According to B2GP-PLYP-D3(BJ)//ωB97X-D3(BJ), the gas-phase dissociative electron attachment e⁻ + ScCp3 → ScCp2 + Cp⁻ (remark: not checked against measurements) has a thermochemical threshold energy at 0 K of 1.45 eV.

At the PBE0-D3(BJ)//ωB97X-D3(BJ) level, the reaction SiHFBr2(g) + e⁻ → SiHFBr⁻(g) + Br(g) (remark: not checked against measurements) shows a thermochemical threshold energy at 0 K of 1.89 eV.

According to CCSD(T)//ωB97X-D3(BJ), the dissociation of an isolated CHF2OCH3 molecule into CH3OCF2 and H⁻ upon capture of a free electron (parent molecule: difluoromethyl methyl ether) (remark: not checked against measurements) has a thermochemical threshold energy at 0 K of 3.71 eV.

According to PBE0-D3(BJ)//ωB97X-D3(BJ), dissociative ionization of gaseous RuO2H2 into Ru(O)H2 + O⁺ + 2 e⁻ by electron impact (remark: not checked against measurements) has a thermochemical threshold energy at 0 K of 18.95 eV.

At the ωB97M-V//ωB97X-D3(BJ) level, the gas-phase dissociative ionization e⁻ + TaCl4(dmp) → TaCl4 + dmp⁺ (rearranged) + 2 e⁻ (dmp: 3-dimethylaminopropyl) (remark: not checked against measurements) shows a thermochemical threshold energy at 0 K of 8.14 eV.

According to r2SCAN-D4//ωB97X-D3(BJ), InH3⁻ formation from gaseous InH3(OH2) by electron-induced dipolar dissociation with loss of H2O⁺ (remark: not checked against measurements) has a thermochemical threshold energy at 0 K of 12.15 eV.

According to r2SCAN-D4//ωB97X-D3(BJ), the gas-phase ion-pair formation e⁻ + nPrCHO → nPr⁺ (rearranged) + HCO⁻ + e⁻ (parent molecule: butanal) (remark: not checked against measurements) has a thermochemical threshold energy at 0 K of 10.29 eV.

At the PBE0-D3(BJ)//ωB97X-D3(BJ) level, the gas-phase dissociative ionization e⁻ + InBr3(PMe3) → InBr2(PMe3)⁺ + Br + 2 e⁻ (remark: not checked against measurements) shows a thermochemical threshold energy at 0 K of 9.68 eV.

According to r2SCAN-D4//ωB97X-D3(BJ), dissociative ionization of gaseous C2F5CH2OH into CF3CF2CH2O + H⁺ + 2 e⁻ by electron impact (parent molecule: 2,2,3,3,3-pentafluoro-1-propanol) has a thermochemical threshold energy at 0 K of 17.88 eV.

According to PBE0-D3(BJ)//ωB97X-D3(BJ), the gas-phase dissociative ionization e⁻ + Ru(allyl)Br(CO)2 → Ru(allyl)Br(CO)⁺ + CO + 2 e⁻ (remark: not checked against measurements) has a thermochemical threshold energy at 0 K of 9.43 eV.

According to PBE0-D3(BJ)//ωB97X-D3(BJ), the gas-phase dissociative electron attachment e⁻ + Mo(NtBu)2(NH2)2 → Mo(NtBu)(NH2)2⁻ + NtBu (remark: not checked against measurements) has a thermochemical threshold energy at 0 K of 4.15 eV.

According to PBE0-D3(BJ)//ωB97X-D3(BJ), the gas-phase reaction e + Ni(CO)(N2) → CO⁺ + Ni(N2) + 2e (remark: not checked against measurements) has a thermochemical threshold energy at 0 K of 16.30 eV.

At the B2GP-PLYP-D3(BJ)//ωB97X-D3(BJ) level, the gas-phase ion-pair formation e⁻ + O2 → O⁺ + O⁻ + e⁻ (parent molecule: oxygen) (remark: not checked against measurements) shows a thermochemical threshold energy at 0 K of 17.32 eV.

According to r2SCAN-D4//ωB97X-D3(BJ), the gas-phase dissociative electron attachment e⁻ + BMe2(OSiH3) → BMe(OSiH3)⁻ (rearranged) + CH3 (remark: not checked against measurements) has a thermochemical threshold energy at 0 K of 2.29 eV.

At the ωB97M-V//ωB97X-D3(BJ) level, the dissociation of an isolated SnH3(NCO) molecule into SnH2(NCO) and H⁻ upon capture of a free electron (remark: not checked against measurements) shows a thermochemical threshold energy at 0 K of 2.39 eV.

At the ωB97M-V//ωB97X-D3(BJ) level, the gas-phase dissociative electron attachment e⁻ + SnMe2 → SnMe⁻ + CH3 (remark: not checked against measurements) shows a thermochemical threshold energy at 0 K of 1.54 eV.

At the ωB97M-V//ωB97X-D3(BJ) level, the gas-phase dissociative ionization e⁻ + SiCpH3 → SiH3 + Cp⁺ + 2 e⁻ (remark: not checked against measurements) shows a thermochemical threshold energy at 0 K of 11.32 eV.

According to ωB97M-V//ωB97X-D3(BJ), the gas-phase ion-pair formation e⁻ + AsH(iPr) → As(iPr)⁺ + H⁻ + e⁻ (remark: not checked against measurements) has a thermochemical threshold energy at 0 K of 9.99 eV.

According to r2SCAN-D4//ωB97X-D3(BJ), the gas-phase dissociative electron attachment e⁻ + EtCpH → C5H5 (SMILES [C]1=CC=CC1) + C2H5⁻ (parent molecule: 1-ethylcyclopentadiene) (remark: not checked against measurements) has a thermochemical threshold energy at 0 K of 4.60 eV.

At the ωB97M-V//ωB97X-D3(BJ) level, dissociative ionization of gas-phase IrCl2(NH2) by electron impact to give IrCl(NH2)⁺ + Cl + 2e⁻ (remark: not checked against measurements) shows a thermochemical threshold energy at 0 K of 11.89 eV.

At the PBE0-D3(BJ)//ωB97X-D3(BJ) level, dissociative ionization of gas-phase CHCl by electron impact to give CH⁺ + Cl + 2e⁻ (remark: a ground state's spin is unsure) shows a thermochemical threshold energy at 0 K of 15.11 eV.

At the ωB97M-V//ωB97X-D3(BJ) level, dissociative ionization of gas-phase MoHCl by electron impact to give MoH⁺ + Cl + 2e⁻ (remark: not checked against measurements) shows a thermochemical threshold energy at 0 K of 11.44 eV.

According to B2GP-PLYP-D3(BJ)//ωB97X-D3(BJ), the gas-phase dissociative electron attachment e⁻ + TMCTS → C3H13O4Si4⁻ (SMILES C[SiH]1O[SiH]O[SiH](C)O[SiH](C)O1) + CH3 (parent molecule: 2,4,6,8-tetramethylcyclotetrasiloxane) (remark: not checked against measurements) has a thermochemical threshold energy at 0 K of 2.49 eV.

According to ωB97M-V//ωB97X-D3(BJ), dissociative ionization of gaseous VI by electron impact to give V + I⁺ + 2 e⁻ (remark: not checked against measurements; includes a large, rough spin-orbit shift; a ground state's spin is unsure) has a thermochemical threshold energy at 0 K of 13.22 eV.

According to r2SCAN-D4//ωB97X-D3(BJ), the dissociation of an isolated BFI molecule into BI and F⁻ upon capture of a free electron (remark: not checked against measurements) has a thermochemical threshold energy at 0 K of 2.70 eV.

At the CCSD(T)//ωB97X-D3(BJ) level, the gas-phase dissociative ionization e⁻ + Rh(OMe) → Rh + OCH3⁺ (rearranged) + 2 e⁻ (remark: not checked against measurements; a ground state's spin is unsure; an atom's spin-orbit lowering may be too small) shows a thermochemical threshold energy at 0 K of 9.69 eV.

At the PBE0-D3(BJ)//ωB97X-D3(BJ) level, the gas-phase ion-pair formation e⁻ + CoCp(OH2) → Co(OH2)⁺ + Cp⁻ + e⁻ (remark: not checked against measurements) shows a thermochemical threshold energy at 0 K of 7.78 eV.

At the r2SCAN-D4//ωB97X-D3(BJ) level, the gas-phase ion-pair formation e⁻ + InMe(NHtBu) → InMe⁻ + NHtBu⁺ (rearranged) + e⁻ (remark: not checked against measurements) shows a thermochemical threshold energy at 0 K of 6.12 eV.

According to CCSD(T)//ωB97X-D3(BJ), the reaction MoBr(CO)3(g) + e⁻ → Mo(CO)3⁻(g) + Br(g) (remark: not checked against measurements) has a thermochemical threshold energy at 0 K of 1.66 eV.

According to r2SCAN-D4//ωB97X-D3(BJ), the gas-phase dissociative electron attachment e⁻ + Ge(iPr)Cl3 → GeCl3 + iPr⁻ (remark: not checked against measurements) has a thermochemical threshold energy at 0 K of 3.24 eV.

At the ωB97M-V//ωB97X-D3(BJ) level, the electron-induced dipolar dissociation of gaseous MoCl4Br into Cl⁻ and MoCl3Br⁺ (remark: not checked against measurements) shows a thermochemical threshold energy at 0 K of 6.97 eV.

According to r2SCAN-D4//ωB97X-D3(BJ), the gas-phase dissociative ionization e⁻ + TiF2(NH3) → TiF(NH3)⁺ + F + 2 e⁻ (remark: not checked against measurements) has a thermochemical threshold energy at 0 K of 12.60 eV.